Q: What does rigid-ion Morse (force field) give for Mg3Zn3SnO8 (C2/m)?
A: The lowest optical phonon at the zone centre (negative if imaginary) is 74.90 cm⁻¹.

Task: estimate the HSE06 result for CuCd2GaSe4 (I-4).
Answer: lowest optical phonon at the zone centre (negative if imaginary) 51.52 cm⁻¹

Task: estimate the PET-OMat-S (machine-learned potential) result for Ba2AgN (R3m).
Answer: lowest optical phonon at the zone centre (negative if imaginary) 49.18 cm⁻¹

As measured, ZnGeN2 (Pna21) has a refractive index of 2.46 (film, at 632.8 nm, along c, ellipsometry).
Q: What does r²SCAN give for beta-NaFeO2-type ZnGeN2?
A: The lowest optical phonon at the zone centre (negative if imaginary) is 131.0 cm⁻¹, the mean electronic relative permittivity is 5.516 and the long-wavelength refractive index (mean over directions) is 2.349.

Task: estimate the GGA-PBEsol result for ordered Mg0.8Zn0.2Se (R3m).
Answer: lowest optical phonon at the zone centre (negative if imaginary) 30.85 cm⁻¹, mean electronic relative permittivity 5.250 and long-wavelength refractive index (mean over directions) 2.291

Task: estimate the GGA-PBEsol result for Ga3AsSb2 (I-4m2).
Answer: lowest optical phonon at the zone centre (negative if imaginary) 50.65 cm⁻¹, mean lattice thermal conductivity at 300 K 18.83 W/(m K), lattice thermal conductivity across the c axis at 300 K 20.16 W/(m K), lattice thermal conductivity along the c axis at 300 K 16.19 W/(m K) and mean lattice thermal conductivity at 300 K with a single isotope of each element 19.21 W/(m K)

Q: What does HSE06 give for ScAgGaSn (Pmmm)?
A: The lowest optical phonon at the zone centre (negative if imaginary) is 63.36 cm⁻¹.

Task: estimate the HSE06 result for Pt5Mg (P4/mmm) (on the lattice of Pt5Ag).
Answer: lowest optical phonon at the zone centre (negative if imaginary) 44.87 cm⁻¹

Task: estimate the PET-OMAD-S (machine-learned potential) result for CaLaSbTe (R3m).
Answer: lowest optical phonon at the zone centre (negative if imaginary) 88.51 cm⁻¹

Q: What does LDA give for Rb2ZrCl4Br2 (I4/m)?
A: The lowest optical phonon at the zone centre (negative if imaginary) is 37.02 cm⁻¹.

Task: estimate the r²SCAN result for FrLiS (Cmcm).
Answer: lowest optical phonon at the zone centre (negative if imaginary) -42.78 cm⁻¹, mean electronic relative permittivity 3.184 and long-wavelength refractive index (mean over directions) 1.784

Task: estimate the vdW-DF2 result for AlSe (R-3m) (on the lattice of AlTe).
Answer: lowest optical phonon at the zone centre (negative if imaginary) 66.48 cm⁻¹